{"compound": "TlGaSeTe", "space_group": "P4mm, tetragonal", "system": "at 8 GPa", "method": "PBEsol", "volume per atom [A^3/atom]": 21.5}
{"compound": "K2LaLuS4", "space_group": "C2/m, monoclinic", "method": "HSE06@PBE", "calculated direct band gap [eV]": 3.518}
{"compound": "CuAu-ordered GaAlAs2", "space_group": "P-4m2", "method": "LDA", "volume per atom [A^3/atom]": 22.5}
{"compound": "WMoS2Te2", "space_group": "P-6m2", "method": "PBE+D3(BJ)", "formation energy from the elements [eV atom⁻¹]": -0.55}
{"compound": "YInN2", "space_group": "P4/nmm, tetragonal", "method": "PBEsol", "volume per atom [A^3/atom]": 13.5}
{"compound": "KAuSeO6", "space_group": "P312", "method": "SevenNet-0 (machine-learned potential)", "C44 [GPa]": 15.36, "Voigt-Reuss-Hill Poisson ratio ν_VRH": 0.332, "aggregate compressional wave velocity VP [km/s]": 4.018, "polycrystalline shear wave velocity [km/s]": 2.014, "θD from elastic constants [K]": 268.3}
{"compound": "ordered Ba0.5Sr0.5ZrO3", "space_group": "Imm2, orthorhombic", "method": "r²SCAN", "conduction-band effective mass [m_e]": 0.66}
{"compound": "Sr2HfFeO6", "space_group": "Fm-3m, cubic", "method": "LAK", "formation energy from the elements [eV atom⁻¹]": -2.94}
{"compound": "Ca3ZrTi2O9", "space_group": "P4/mmm, tetragonal", "method": "PBEsol", "formation energy from the elements [eV atom⁻¹]": -3.19}
{"compound": "KBBF (KBe2BO3F2)", "space_group": "R32", "system": "-2.25% biaxial strain in the (0001) plane", "method": "LDA", "remark": "doubtful", "directionally averaged hole effective mass (harmonic mean) [m_e]": 1.958}
{"compound": "A15 Mo3Ge", "space_group": "Pm-3n", "method": "PBE", "mean density of states in a window of roughly ±0.2 eV centred on EF [states/eV per atom]": 0.521}
{"compound": "rhombohedral Sb", "space_group": "R-3m", "system": "-1% uniaxial strain along [11-20]", "method": "PBEsol", "remark": "doubtful: the average over energy may be far from the value at the Fermi level itself, and can even change the other way", "mean density of states in a window of roughly ±0.2 eV centred on EF [states/eV per atom]": 0.079}
{"compound": "ordered Sn0.25Ge0.5Si0.25O2", "space_group": "Pmmm, orthorhombic", "method": "PBE", "remark": "without LO-TO splitting", "maximum zone-center phonon frequency (no LO-TO splitting) [cm⁻¹]": 843}
{"compound": "CdI2 (cadmium(II) iodide)", "system": "sheet", "method": "PBEsol", "softest optical mode frequency at q = 0 (negative if unstable) [cm⁻¹]": 51.83}
{"compound": "Pb2NbTiO6", "space_group": "P4/mmm, tetragonal", "method": "WC", "calculated band gap [eV]": 0.00}
{"compound": "GeHf5N8", "space_group": "Pm, monoclinic", "method": "PBEsol", "remark": "without LO-TO splitting", "maximum zone-center phonon frequency (no LO-TO splitting) [cm⁻¹]": 882}